DFT results

tantalum disilicide [P6$_{2}$22], Zr diffusing by the vacancy mechanism, substitutional on the Ta site, paired with V_Ta / optB86b-vdW on r2SCAN geometries (remark: not checked against measurements; an upper bound; activation energies built on it missed their lab check) / migration energy along [001] 5.47 eV / upper-bound activation energy for migration in three dimensions 5.51 eV / highest saddle-point energy for solute jumps, relative to the most stable solute–vacancy pair 4.54 eV
NiSi2 [Fm-3m], Cr migration by the interstitial mechanism / RPBE on r2SCAN geometries (remark: not checked against measurements) / 3D migration barrier 4.21 eV / formation energy of the highest transition state for Cr migration, referenced to bulk Cr 4.20 eV
molybdenum mononitride [Pnma], Be$_\text{i}$ diffusion, cell edges ordered b < c < a / optB86b-vdW on r2SCAN geometries (remark: not checked against measurements; the perfect host can distort, which makes this less sure) / activation energy for migration within the (100) plane 3.06 eV / upper-bound activation energy for migration in three dimensions 3.61 eV / formation energy of the highest transition state for Be migration, referenced to bulk Be 5.01 eV
Ti$_{2}$CN [I4$_{1}$/amd], Nb diffusing by the vacancy mechanism, ordered alloy, substitutional on the Ti site, paired with a Ti vacancy / optB86b-vdW on r2SCAN geometries (remark: not checked against measurements; activation energies built on it missed their lab check) / migration energy along [100] 4.69 eV / upper-bound activation energy for migration in three dimensions 5.35 eV / highest saddle-point energy for solute jumps, relative to the most stable solute–vacancy pair 4.69 eV
cubic scandium sesquioxide [Ia-3], Ge$_\text{i}$ diffusion, path: the lowest for long-range travel, charge 0 / HSE06 (remark: not checked against measurements) / barrier height for migration 1.41 eV / activation volume for migration (positive when the barrier increases with pressure) 5.0 Å³ / strain derivative of the migration barrier for biaxial strain in the (001) plane (tensile positive), minimum over orientations -178 meV/% / strain derivative of the migration barrier for biaxial strain in the (001) plane (tensile positive), maximum over orientations 97 meV/% / lower limit over orientations of the slope of hopping barrier versus tensile strain, uniaxial loading along [110] -68 meV/% / (∂E$_{m}$/∂ε)_max over orientations, uniaxial stress along [110], tension positive 103 meV/%
vanadium(III) nitride [P-6m2], Ti diffusing by the vacancy mechanism, on the V sublattice, in a pair with one V vacancy / RPBE on r2SCAN geometries (remark: not checked against measurements; activation energies built on it missed their lab check) / activation energy for migration within the (001) plane 2.45 eV / upper-bound activation energy for migration in three dimensions 2.62 eV / highest saddle-point energy for solute jumps, relative to the most stable solute–vacancy pair 1.98 eV
diffusion of the interstitial H along the coincidence interface of tetragonal MoSi2(110) with two sheets of graphene, cell matching 4:13, misorientation 13.9°, strain on graphene 2.1%/1.8% / rev-vdW-DF2 (remark: the same calculation in r2SCAN missed its lab check; an idealized interface) / migration energy along [-111] 0.66 eV / migration barrier in the plane, perpendicular to [-111] 0.66 eV / migration barrier along the easiest direction, referenced to bulk 0.31 eV / migration barrier in the easiest direction minus the bulk's, plus the segregation energy -0.88 eV
rhodium monosilicide [Pnma], Au$_\text{i}$ diffusion, c > a > b / RPBE on r2SCAN geometries (remark: not checked against measurements) / migration energy along [010] 0.83 eV / 3D migration barrier 1.58 eV / formation energy of the highest transition state for Au migration, referenced to bulk Au 4.43 eV